Calculated properties

crystal, system, method, remark, ¹⁷O C_Q [MHz]
InGaZnO4 in the amorphous phase, "O atom (bonded to 1 Ga and 3 Zn; to 2 In, 1 Ga and 1 Zn without the defect; 3.64 Å from the defect) at an O vacancy holding one H (charge +1; as H on metal; the missing O was bonded to 1 Ga and 2 Zn; nearest metals Zn at 1.9 Å, Zn at 2.1 Å, Ga at 2.1 Å, Zn at 2.8 Å and In at 3.3 Å)", LAK on r²SCAN geometries, "such values missed their lab check; a learned potential made the glass; includes a lasting rearrangement of the glass; the sign means little, as η is near 1", -2.78
amorphous In-Ga-Zn-O (In:Ga:Zn = 2:2:1), "O atom (bonded to 3 In and 1 Ga at 1.87 to 2.44 Å), sample 4, generated by quenching, no defect introduced", HSE06 on r²SCAN geometries, such values missed their lab check; a learned potential made the glass, 2.77